Calculated properties

cobalt silicide Co5Si (space group P2/m, no. 10) by MACE-MPA-0 (machine-learned potential) => max. Γ phonon freq. (computed cell) 281.0 cm-1
HfCoV2Ge2 (space group I4mm) by PET-OMat-S (machine-learned potential) => max. Γ phonon freq. (computed cell) 322.6 cm-1
GeSeSO8 (space group Cm) by LDA => max. Γ phonon freq. (computed cell) 1360 cm-1, mixing enthalpy with respect to C2/m GeS2O8 and C2/m GeSe2O8 3.217 meV atom⁻¹
sodium tetrachloromercurate(II) (space group Cmmm, no. 65) by r2SCAN => max. Γ phonon freq. (computed cell) 209.3 cm-1
WCo3 (space group I4/mmm) by PET-OMat-S (machine-learned potential) => max. Γ phonon freq. (computed cell) 251.6 cm-1
Ag2SiS3 (space group Imm2, no. 44) by r2SCAN => max. Γ phonon freq. (computed cell) 581.8 cm-1
PdS2Cl2 (space group C2/m, no. 12) by rev-vdW-DF2 (remark: doubtful) => max. Γ phonon freq. (computed cell) 439.0 cm-1
magnesium mercury oxide Mg2HgO3 (space group C2/m, no. 12) by SevenNet-l3i5+D3(BJ) (machine-learned potential) => max. Γ phonon freq. (computed cell) 721.4 cm-1